the gas-phase ion-pair formation e⁻ + NbO(NH2)3 → Nb(NH2)3⁺ + O⁻ + e⁻; ωB97M-V//ωB97X-D3(BJ) (remark: not checked against measurements; a structure keeps a stray imaginary mode); 0 K thermochemical threshold energy: 12.13 eV
clean (110) facet of W, reaction Mo(PhEt)2 → C16H19Mo* + H* (by C-H scission; Mo(PhEt)2 = bis(ethylbenzene)molybdenum) at a full inhibitor layer of butanethiol (bound by BuSH → C4H9* + S* + ½ H2; 2.7 per nm²), less one molecule per cell,, at a gas pressure of 10 Pa, in a 1.48 nm² simulation cell; transition-state theory on optB88-vdW//r²SCAN+rVV10 (remark: not checked against measurements; with estimated vibrations); Arrhenius parameter E_a for the rate constant from the adsorbed state at 250 °C: 0.12 eV; base-10 logarithm of the unimolecular rate constant from the adsorbed state in s⁻¹ at 250 °C: 10.5; log10(k_rev/s⁻¹) at 250 °C: 4.7
O_Cu in CuAl2(001) (θ phase, Al-terminated, site depth 3.5 Å), structural relaxation displaces oxygen from the site; r²SCAN+rVV10 on rescaled rev-vdW-DF2 geometries (remark: the same calculation in rev-vdW-DF2 missed its lab check on pure metals; metastable, as the impurity lies lower away from the site); substitutional formation energy E_f (μ_O from gaseous H2O minus H2, μ_Cu from bulk solid Cu): 0.33 eV
gas-phase reaction TiCl3(hmds) → TiCl3 + hmds, hmds: bis(trimethylsilyl)amido; a collision-limit estimate on PBE0-D3(BJ) (remark: not checked against measurements); log10(k∞,max/s⁻¹) at 200 °C: -18.2; log10(k∞,max/s⁻¹) at 300 °C: -11.4; log10(k∞,max/s⁻¹) at 400 °C: -6.7
gas-phase abstraction Ir(EtCp)(cod) + OH → Ir(cyclo[C(CH2CH2)CHCHCHCH])(cod) + H2O, cod: 1,5-cyclooctadiene; ωB97X-D3(BJ); Hirshfeld partial charge on the Ir atom of the first product: 0.19 e; d(O–H) of the new bond in the second product: 0.96 Å; Mayer bond order (MBO) of the newly formed O–H bond in the second product: 1.00; Hirshfeld charge on O in the second product: -0.33 e
oxygen-vacancy–nitrogen complex near the interface of an amorphous SiO2 film on amorphous InGaZnO4, 0.8 angstroms inside the InGaZnO4 (amorphous) from interface 1; HISS (remark: one site in one model; a lower structure may be missing; includes a wider rearrangement of the stack; not checked against measurements); detachment energy of nitrogen as a free atom, with the charge state staying at +2: 2.25 eV
amorphous Ga-Zn oxide (Ga:Zn = 2:1), Ga atom (with a share of the trapped electrons; neighbours O at 1.88, 1.92 and 1.93 Å; nearest metal Zn at 2.35 Å; 3.33 Å from the defect) at interstitial H (charge -1; as a hydroxyl; nearest metals Ga at 2.4 Å, Zn at 2.4 Å, Ga at 2.7 Å, Ga at 2.9 Å and Ga at 2.9 Å); HSE06 on r²SCAN geometries (remark: such values missed their lab check; a learned potential made the glass; metals trap two of the electrons, and in HSE06 such forms are almost never as stable as charge +1; includes a lasting rearrangement of the glass); C_Q(⁷¹Ga): -29.6 MHz; asymmetry parameter η of the electric field gradient tensor: 0.19
Ru2Al3 in I4/mmm, randomly placed Ru atoms on Al sites, 3.0 per 100 lattice sites, or 5% of the Al sites; DFT-PBEsol (remark: run without spin, though such a defect may be magnetic); density of states at the Fermi level: 0.41 states/(eV atom)
RhI3 on Rh(111); rev-vdW-DF2; shortest Rh_ads–Rh_surf distance: 2.64 Å; nearest-neighbour I_ads–Rh_surf distance: 2.65 Å; largest Rh-I bond length inside the adsorbate: 2.69 Å
the gas-phase reaction Co(CO)2(NO)(PMe3) → Co(CO)(NO)(PMe3) + CO; a collision-limit estimate on r²SCAN-D4//PBE0-D3(BJ) (remark: not checked against measurements; the functionals disagree widely; the program warned about an electronic state); log10(k∞,max/s⁻¹) at 200 °C: -4.6; log10(k∞,max/s⁻¹) at 300 °C: -0.5; log10(k∞,max/s⁻¹) at 400 °C: 2.4
near-interface N vacancy in Si4O5N2/Si(001), site in the amorphous Si4O5N2 film, 2.1 Å off interface 1, CN = 3 (Si); DFT-HSE06 (remark: one site in one model; the defect moves or rebonds away from this site; not converged with the cell's size; this method missed its lab check; includes rebonding); vertical trap level E_T − E_V(Si) for charge 0 → +1: -0.17 eV; energy gained by relaxing the defect in charge state +1 from the geometry of charge state 0: 0.86 eV; mass-weighted atomic displacement on charge capture or emission, ΔQ (+1/0): 5.4 amu^½ Å
amorphous Al2O3 surface with an OH density of 7.2 nm⁻², reaction O-H* + Hf(NMe2)4 → O-Hf(NMe2)3* + HNMe2 (Hf(NMe2)4 = tetrakis(dimethylamido)hafnium) at a full inhibitor layer of ethanol (bound by EtOH + OH* → C2H5O* + H2O; 5.4 per nm²), 1.11 nm² supercell; r²SCAN+rVV10 (remark: not checked against measurements; a surface atom is drawn up, over an unknown barrier; one patch of a glass that a learned potential made; the slab has a lower form); E(adsorbed products) − E(separated reactants): -0.32 eV; reaction energy from the separated reactants to the separated products: 0.08 eV
reaction AlCl4(a) → AlCl3(a) + Cl(a) on Al-terminated γ-TiAl(110); RPBE//rev-vdW-DF2 (remark: this method puts whole depositions too far uphill); reaction energy with each species adsorbed separately: -0.37 eV
amorphous InGaZnO4, O atom (bonded to 2 In and 1 Ga; to 2 In, 1 Ga and 1 Zn without the defect; 2.59 Å from the defect) at an O vacancy (charge 0; the missing O was bonded to 2 In, 1 Ga and 1 Zn; nearest metals In at 2.1 Å, Zn at 2.2 Å, In at 2.3 Å, Ga at 2.4 Å and Zn at 3.3 Å); DFT-r2SCAN (remark: not checked against measurements; a learned potential made the glass; with the core hole its sign may differ); O 1s binding energy shift without final-state effects, relative to the O average in the defect-free film: 0.46 eV; initial-state chemical shift of the O 1s XPS binding energy from the same atom's defect-free value: 0.15 eV
α-cristobalite SiO2(101) with 4.9 single silanols per nm², band of the scissor of CH2 bonded to two C (one mode per cell) at the reacting site after the step O-H* + Ru(EtCp)(dmpd) → O-Ru(EtCp)* + Hdmpd (dmpd = 2,4-dimethylpentadienyl), 1.6 nm² cell; r²SCAN+rVV10 (remark: the product may have lower forms); weight of the assigned motion in the band: 73 %
(110)-oriented TiO2/SnO2 superlattice in the rutile structure, 3 and 1 cation planes in turn, stress-free, space group P1, the ideal rutile cell's axes a ≤ b, single domain at 0 K and fixed strain; DFT-PBEsol (remark: the same calculation in r2SCAN+rVV10 missed its lab check; the rutile cell can't hold a distortion that may lower it; the cell is polar, so this may be a frozen ferroelectric's response; undoped rutile TiO2 comes out much too soft); minimum eigenvalue of the total (electronic + ionic) dielectric tensor: 32.6; intermediate principal static dielectric constant: 47.7; largest principal static dielectric constant: 336